Calculated properties

| compound | case | functional | remark | result |
|---|---|---|---|---|
| amorphous In-Ga-Zn oxide (In:Ga:Zn = 2:1:1) | In atom (with a share of the trapped electrons; neighbours O at 2.10, 2.15, 2.15 and 2.18 Å; nearest metal In at 2.91 Å; 1.9 Å from the defect) at an O vacancy (charge 0; the missing O was bonded to 4 In; nearest metals In at 1.9 Å, In at 2.2 Å, In at 2.6 Å, In at 2.7 Å and Zn at 3.2 Å) | HSE06 on r2SCAN geometries | such values missed their lab check, which had only other elements; a learned potential made the glass | C_Q (e²qQ/h) of ¹¹⁵In -211 MHz; EFG asymmetry parameter η 0.29 |
| non-crystalline In2O3 | In atom (neighbours O at 2.06, 2.14 and 2.17 Å; H at 1.78 and 2.20 Å; nearest metal In at 3.35 Å; 1.78 Å from the defect) at an O vacancy holding two H (charge 0; as two H on metals; the missing O was bonded to 4 In; nearest metals In at 2.0 Å, In at 2.1 Å, In at 2.9 Å, In at 3.2 Å and In at 3.6 Å) | r2SCAN meta-GGA | such values missed their lab check, which had only other elements; a learned potential made the glass; the structure isn't a minimum in HSE06 | C_Q (e²qQ/h) of ¹¹⁵In 209 MHz; EFG asymmetry parameter η 0.68 |
| amorphous In-Ga-Zn-O (In:Ga:Zn = 1:3:6) | In atom (bonded to 6 O; to 5 O without the defect; 3.90 Å from the defect) at an O vacancy holding one H (charge +1; as H on metal; the missing O was bonded to 1 Ga and 3 Zn; nearest metals Zn at 1.7 Å, Zn at 1.9 Å, Zn at 2.2 Å, Ga at 2.9 Å and Zn at 2.9 Å) | LAK on r2SCAN geometries | such values missed their lab check, which had only other elements; a learned potential made the glass | C_Q (e²qQ/h) of ¹¹⁵In 205 MHz |
| non-crystalline InGaZnO4 | In atom (neighbours O at 2.05, 2.06, 2.13 and 2.39 Å; H at 1.91 Å; nearest metal Zn at 3.17 Å; 1.86 Å from the defect) at an O vacancy holding one H (charge +1; as H on metal; the missing O was bonded to 3 In and 1 Ga; nearest metals In at 1.9 Å, In at 2.1 Å, Ga at 2.4 Å, In at 2.4 Å and Ga at 3.3 Å) | r2SCAN meta-GGA | such values missed their lab check, which had only other elements; a learned potential made the glass; includes a lasting rearrangement of the glass | C_Q (e²qQ/h) of ¹¹⁵In 275 MHz; EFG asymmetry parameter η 0.76 |
| amorphous In-Ga-Zn-O (In:Ga:Zn = 10:1:1) | In atom (neighbours O at 2.06, 2.09, 2.12, 2.15 and 2.17 Å; nearest metal In at 3.23 Å; 3.88 Å from the defect) at interstitial H (charge +1; as a hydroxyl; nearest metals Ga at 2.4 Å, In at 2.6 Å, In at 2.9 Å, In at 3.1 Å and In at 3.3 Å) | HSE06 on r2SCAN geometries | such values missed their lab check, which had only other elements; a learned potential made the glass; includes a lasting rearrangement of the glass | C_Q (e²qQ/h) of ¹¹⁵In 205 MHz; EFG asymmetry parameter η 0.45 |
| amorphous In-Zn oxide (In:Zn = 1:3) | In atom (bonded to 6 O at 2.13 to 2.38 Å), defect-free, quenched sample 2 | r2SCAN meta-GGA | such values missed their lab check, which had only other elements; a learned potential made the glass | C_Q (e²qQ/h) of ¹¹⁵In 121 MHz; EFG asymmetry parameter η 0.51 |
| amorphous In-Ga-Zn-O (In:Ga:Zn = 4:2:3) | In atom (bonded to 4 O at 2.04 to 2.12 Å), no defects, quench #2 | r2SCAN meta-GGA | such values missed their lab check, which had only other elements; a learned potential made the glass | C_Q (e²qQ/h) of ¹¹⁵In -262 MHz; EFG asymmetry parameter η 0.53 |
| amorphous In-Ga-Zn-O (In:Ga:Zn = 2:2:1) | In atom (bonded to 5 O at 2.09 to 2.27 Å) (the higher in coupling of 2 such), no defects, quench #7 | r2SCAN meta-GGA | such values missed their lab check, which had only other elements; a learned potential made the glass | C_Q (e²qQ/h) of ¹¹⁵In 328 MHz; EFG asymmetry parameter η 0.64 |
| amorphous indium gallium oxide with an atomic In:Ga ratio of 1:1 | In atom (with a share of the trapped electrons; neighbours O at 2.02, 2.16, 2.38 and 2.53 Å; nearest metal In at 2.94 Å; 1.75 Å from the defect) at an O vacancy (charge 0; the missing O was bonded to 4 In; nearest metals In at 1.7 Å, In at 2.1 Å, In at 2.5 Å, In at 2.6 Å and Ga at 3.8 Å) | HSE06 on r2SCAN geometries | such values missed their lab check, which had only other elements; a learned potential made the glass; includes a lasting rearrangement of the glass | C_Q (e²qQ/h) of ¹¹⁵In -431 MHz; EFG asymmetry parameter η 0.44 |
| amorphous indium zinc oxide with an atomic In:Zn ratio of 1:1 | In atom (bonded to 6 O; to 5 O without the defect; 3.38 Å from the defect) at an O vacancy (charge +2; the missing O was bonded to 4 In; nearest metals In at 1.8 Å, In at 2.3 Å, In at 2.7 Å, In at 2.7 Å and In at 3.4 Å) | r2SCAN meta-GGA | such values missed their lab check, which had only other elements; a learned potential made the glass; the structure isn't a minimum in HSE06; includes a lasting rearrangement of the glass | C_Q (e²qQ/h) of ¹¹⁵In -262 MHz; EFG asymmetry parameter η 0.30 |
| amorphous In-Zn oxide (In:Zn = 5:1) | In atom (bonded to 6 O; 2.57 Å from the defect) at an O vacancy holding two H (charge +2; as one H on metal and a hydroxyl; the missing O was bonded to 4 In and 1 Zn; nearest metals Zn at 2.0 Å, In at 2.3 Å, In at 2.6 Å, In at 2.7 Å and In at 2.8 Å) | HSE06 on r2SCAN geometries | such values missed their lab check, which had only other elements; a learned potential made the glass; the sign means little, as η is near 1 | C_Q (e²qQ/h) of ¹¹⁵In 170 MHz |
| amorphous In-Ga-Zn-O (In:Ga:Zn = 4:1:1) | In atom (bonded to 6 O; 3.81 Å from the defect) at an O vacancy (charge +2; the missing O was bonded to 3 In and 1 Zn; nearest metals In at 2.4 Å, In at 2.6 Å, Zn at 2.6 Å, In at 2.7 Å and In at 3.3 Å) | HSE06 on r2SCAN geometries | such values missed their lab check, which had only other elements; a learned potential made the glass | C_Q (e²qQ/h) of ¹¹⁵In 131 MHz |
| amorphous In-Ga-Zn-O (In:Ga:Zn = 3:1:2) | In atom (bonded to 5 O and 1 H; to 6 O without the defect; 2.29 Å from the defect) at an O vacancy holding one H (charge +1; as H on metal; the missing O was bonded to 2 In and 1 Ga; nearest metals In at 2.0 Å, In at 2.4 Å, Ga at 2.4 Å, Ga at 3.2 Å and Zn at 3.5 Å) | r2SCAN meta-GGA | such values missed their lab check, which had only other elements; a learned potential made the glass | C_Q (e²qQ/h) of ¹¹⁵In -234 MHz; EFG asymmetry parameter η 0.60 |
| amorphous indium gallium oxide with an atomic In:Ga ratio of 3:1 | In atom (bonded to 6 O at 2.11 to 2.32 Å), no defects, quench #3 | HSE06 on r2SCAN geometries | such values missed their lab check, which had only other elements; a learned potential made the glass | C_Q (e²qQ/h) of ¹¹⁵In 192 MHz |
| amorphous In-Ga-Zn oxide (In:Ga:Zn = 3:1:1) | In atom (bonded to 6 O; 2.58 Å from the defect) at interstitial H (charge +1; as a hydroxyl; nearest metals Zn at 2.4 Å, In at 2.6 Å, Ga at 2.7 Å, In at 3.1 Å and In at 3.1 Å) | LAK on r2SCAN geometries | such values missed their lab check, which had only other elements; a learned potential made the glass | C_Q (e²qQ/h) of ¹¹⁵In 130 MHz |
| amorphous In-Ga oxide (In:Ga = 2:1) | In atom (bonded to 6 O at 2.13 to 2.44 Å), defect-free, quenched sample 1 | LAK on r2SCAN geometries | such values missed their lab check, which had only other elements; a learned potential made the glass | C_Q (e²qQ/h) of ¹¹⁵In 187 MHz |
| amorphous In-Ga-Zn-O (In:Ga:Zn = 5:1:3) | In atom (with a share of the trapped electrons; neighbours O at 2.07, 2.18, 2.29 and 2.46 Å; nearest metal In at 2.87 Å; 3.53 Å from the defect) at interstitial H (charge -1; as a hydroxyl; nearest metals Zn at 2.6 Å, In at 2.8 Å, In at 2.9 Å, In at 3.1 Å and In at 3.1 Å) | LAK on r2SCAN geometries | such values missed their lab check, which had only other elements; a learned potential made the glass; metals trap two of the electrons, and in HSE06 such forms are almost never as stable as charge +1; includes a lasting rearrangement of the glass | C_Q (e²qQ/h) of ¹¹⁵In 277 MHz; EFG asymmetry parameter η 0.60 |
| amorphous In-Ga-Zn-O (In:Ga:Zn = 5:1:6) | In atom (bonded to 7 O; 3.90 Å from the defect) at an O vacancy (charge 0; the missing O was bonded to 1 In and 3 Zn; nearest metals In at 1.5 Å, Zn at 1.5 Å, Zn at 2.4 Å, Zn at 2.9 Å and In at 3.5 Å) | LAK on r2SCAN geometries | such values missed their lab check, which had only other elements; a learned potential made the glass; it may ionize in a larger cell | C_Q (e²qQ/h) of ¹¹⁵In 175 MHz |